LaScO$_{2}$ (R$\bar{3}$m) by DFT (PBEsol) => bulk modulus 107 GPa
BaAl2S4 (I422) by PET-OMat-S (machine-learned potential) => bulk modulus 32 GPa
CsCl-type LaIn (Pm$\bar{3}$m) by DFT (PBEsol) => bulk modulus 54 GPa
SnSi3CGe3 (Amm2) by DFT (PBEsol) => bulk modulus 76 GPa
Fe8Ga2AlZn (P-1) by DFT (PBEsol) => bulk modulus 177 GPa
ordered In$_{0.5}$Ga$_{0.5}$P$_{0.5}$As$_{0.5}$ (Pmm2) by DFT (PBEsol) => bulk modulus 68 GPa
ordered Sc$_{0.5}$Ga$_{0.125}$Al$_{0.375}$N (R3m) by DFT (PBEsol) => bulk modulus 228 GPa
MnPtS$_{4}$ (P$\bar{1}$) by rVV10 => bulk modulus 44 GPa
Sc$_{3}$Ni$_{2}$Zn (P4/mmm) by DFT (PBEsol) => bulk modulus 104 GPa
ordered Cd$_{0.25}$Hg$_{0.75}$Se$_{0.25}$Te$_{0.75}$ (R3m) by N12 => bulk modulus 39 GPa
TaSi$_{4}$GeC$_{4}$ (Cm) by DFT (PBEsol) => bulk modulus 177 GPa
Sc$_{5}$GaN$_{6}$ (P2/m) by DFT (PBEsol) => bulk modulus 212 GPa